Calculated properties

With PBE, we obtain for Pt₂Si (#139) (at 8 GPa) a density of states within about 0.2 eV of the Fermi energy of 0.253 states/eV per atom, a mean magnitude of the group velocity on the Fermi surface of 10.34 10⁵ m/s, a polarization-averaged intraband plasma energy of 7.196 eV, a ħω_p,ab of 6.025 eV, a free-carrier plasma energy in the c direction of 9.096 eV and a ρ × λ (directional average) of 10.81 10⁻¹⁶ Ω m².